r²SCAN predicts that ScZrInAl in No. 99 has a per-atom electron population of the occupied Sc(3d) states of 1.9, a centroid of the occupied Sc 3d PDOS (EF = 0) of -1.42 eV, a per-atom electron population of the occupied Zr(4d) states of 3.1, a centroid of the occupied Zr 4d PDOS (EF = 0) of -1.66 eV, a per-atom electron population of the occupied In(5s) states of 1.1 and a centroid of the occupied In 5s PDOS (EF = 0) of -6.04 eV.
r²SCAN gives LiSr3PtO6 in No. 167 a per-atom electron population of the occupied Pt(5d) states of 7.3, a centroid of the occupied Pt 5d PDOS (EF = 0) of -4.48 eV, a per-atom electron population of the occupied O(2p) states of 5.1 and a centroid of the occupied O 2p PDOS (EF = 0) of -2.37 eV.
r²SCAN gives LiSrB3S6 in No. 9 a per-atom electron population of the occupied B(2p) states of 2.3, a per-atom electron population of the occupied S(3p) states of 4.6 and a mean energy of the filled sulfur 3p states measured from the valence band edge of -2.18 eV.
r2SCAN+rVV10 predicts that TlHgBr5 in C2/c has a per-atom electron population of the occupied Tl(6s) states of 1.2, a mean energy of the filled thallium 6s states measured from the valence band edge of -6.22 eV, a per-atom electron population of the occupied Tl(6p) states of 1.3, a per-atom electron population of the occupied Hg(5d) states of 10, a mean energy of the filled mercury 5d states measured from the valence band edge of -5.74 eV and a per-atom electron population of the occupied Br(4p) states of 5.4.
r2SCAN+U gives Ba2TiVO6 in I4/mmm a per-atom electron population of the occupied O(2p) states of 5.1 and a mean energy of the filled oxygen 2p states measured from the valence band edge of -3.03 eV.
r²SCAN gives Ni2RuIrAl4 in No. 166 a per-atom electron population of the occupied Ni(3d) states of 8.9, a centroid of the occupied Ni 3d PDOS (EF = 0) of -2.59 eV, a per-atom electron population of the occupied Ru(4d) states of 7.8, a centroid of the occupied Ru 4d PDOS (EF = 0) of -2.87 eV, a per-atom electron population of the occupied Ir(5d) states of 8.3 and a centroid of the occupied Ir 5d PDOS (EF = 0) of -3.87 eV.
r²SCAN gives Ba4Sn5Ge2 in No. 10 a per-atom electron population of the occupied Ba(5p) states of 6.0, a centroid of the occupied Ba 5p PDOS (EF = 0) of -13.93 eV, a per-atom electron population of the occupied Sn(5s) states of 1.6, a centroid of the occupied Sn 5s PDOS (EF = 0) of -7.04 eV, a per-atom electron population of the occupied Sn(5p) states of 3.1 and a centroid of the occupied Sn 5p PDOS (EF = 0) of -2.14 eV.
r2SCAN+U gives PbNiTeO6 in P-31c a per-atom electron population of the occupied Te(5s) states of 0.7, a mean energy of the filled tellurium 5s states measured from the valence band edge of -9.65 eV, a per-atom electron population of the occupied Te(5p) states of 1.2, a mean energy of the filled tellurium 5p states measured from the valence band edge of -5.38 eV, a per-atom electron population of the occupied O(2p) states of 5.0 and a mean energy of the filled oxygen 2p states measured from the valence band edge of -2.56 eV.
r2SCAN+U gives MnTa2(P2O7)3 in P21/c a per-atom electron population of the occupied O(2p) states of 4.8 and a mean energy of the filled oxygen 2p states measured from the valence band edge of -5.09 eV.
r2SCAN+U predicts that CuSbTeO6 in No. 163 has a per-atom electron population of the occupied Cu(3d) states of 9.8, a centroid of the occupied Cu 3d PDOS (EF = 0) of -0.69 eV, a per-atom electron population of the occupied Sb(5s) states of 0.8, a centroid of the occupied Sb 5s PDOS (EF = 0) of -10.27 eV, a per-atom electron population of the occupied Sb(5p) states of 1.1 and a centroid of the occupied Sb 5p PDOS (EF = 0) of -6.87 eV.
r²SCAN predicts that CePuMg2Hg4 in No. 166 has a per-atom electron population of the occupied Pu(5f) states of 5.6, a centroid of the occupied Pu 5f PDOS (EF = 0) of -1.02 eV, a per-atom electron population of the occupied Hg(5d) states of 9.9 and a centroid of the occupied Hg 5d PDOS (EF = 0) of -7.77 eV.
r2SCAN+rVV10 predicts that C6H10N4O4 in No. 2 has a per-atom electron population of the occupied N(2p) states of 3.4 and a mean energy of the filled nitrogen 2p states measured from the valence band edge of -5.48 eV.
r²SCAN gives Ti2NbRh2Al5 in No. 127 a per-atom electron population of the occupied Al(3p) states of 2.3 and a centroid of the occupied Al 3p PDOS (EF = 0) of -3.75 eV.
r2SCAN+rVV10 gives TlSrInTe3 in No. 63 a per-atom electron population of the occupied Tl(6s) states of 1.9, a mean energy of the filled thallium 6s states measured from the valence band edge of -4.60 eV, a per-atom electron population of the occupied Tl(6p) states of 1.0, a per-atom electron population of the occupied In(5s) states of 1.1, a mean energy of the filled indium 5s states measured from the valence band edge of -5.82 eV and a per-atom electron population of the occupied In(5p) states of 1.9.
r²SCAN gives AuAl in No. 11 a per-atom electron population of the occupied Au(5d) states of 9.6, a centroid of the occupied Au 5d PDOS (EF = 0) of -5.81 eV, a per-atom electron population of the occupied Al(3p) states of 2.3 and a centroid of the occupied Al 3p PDOS (EF = 0) of -4.38 eV.
r²SCAN predicts that BaLaF6 in No. 2 has a per-atom electron population of the occupied F(2p) states of 5.5 and a mean energy of the filled fluorine 2p states measured from the valence band edge of -1.24 eV.
r²SCAN predicts that Mg2Rh5Si2As in No. 127 has a per-atom electron population of the occupied As(4p) states of 3.6 and a centroid of the occupied As 4p PDOS (EF = 0) of -4.60 eV.
r²SCAN gives Y5Pd4In in P4/mmm a per-atom electron population of the occupied Y(4d) states of 2.0, a centroid of the occupied Y 4d PDOS (EF = 0) of -2.34 eV, a per-atom electron population of the occupied Pd(4d) states of 9.3, a centroid of the occupied Pd 4d PDOS (EF = 0) of -3.41 eV, a per-atom electron population of the occupied In(5s) states of 1.2 and a centroid of the occupied In 5s PDOS (EF = 0) of -5.72 eV.
r²SCAN gives TaAs in I41md a per-atom electron population of the occupied Ta(5d) states of 4.2, a centroid of the occupied Ta 5d PDOS (EF = 0) of -3.04 eV, a per-atom electron population of the occupied As(4s) states of 1.5, a centroid of the occupied As 4s PDOS (EF = 0) of -12.26 eV, a per-atom electron population of the occupied As(4p) states of 3.6 and a centroid of the occupied As 4p PDOS (EF = 0) of -4.39 eV.
r²SCAN predicts that ZrAgAuIn in No. 216 has a per-atom electron population of the occupied In(5s) states of 1.2, a centroid of the occupied In 5s PDOS (EF = 0) of -6.91 eV, a per-atom electron population of the occupied In(5p) states of 2.7 and a centroid of the occupied In 5p PDOS (EF = 0) of -3.62 eV.
r2SCAN+rVV10 gives V2Te9 in No. 15 a per-atom electron population of the occupied V(3d) states of 3.9, a mean energy of the filled vanadium 3d states measured from the valence band edge of -1.41 eV, a per-atom electron population of the occupied Te(5s) states of 1.9, a mean energy of the filled tellurium 5s states measured from the valence band edge of -11.13 eV, a per-atom electron population of the occupied Te(5p) states of 4.1 and a mean energy of the filled tellurium 5p states measured from the valence band edge of -2.83 eV.
r²SCAN predicts that Rh6Zn5Sn in No. 65 has a per-atom electron population of the occupied Sn(5p) states of 2.8 and a centroid of the occupied Sn 5p PDOS (EF = 0) of -4.28 eV.
r²SCAN predicts that Sc2Fe9Ga8 in No. 166 has a per-atom electron population of the occupied Ga(4p) states of 2.4 and a centroid of the occupied Ga 4p PDOS (EF = 0) of -3.36 eV.
r²SCAN gives TiNi6In in No. 123 a per-atom electron population of the occupied Ti(3d) states of 2.9, a centroid of the occupied Ti 3d PDOS (EF = 0) of -2.64 eV, a per-atom electron population of the occupied Ni(3d) states of 8.9, a centroid of the occupied Ni 3d PDOS (EF = 0) of -1.85 eV, a per-atom electron population of the occupied In(5s) states of 1.3 and a centroid of the occupied In 5s PDOS (EF = 0) of -6.69 eV.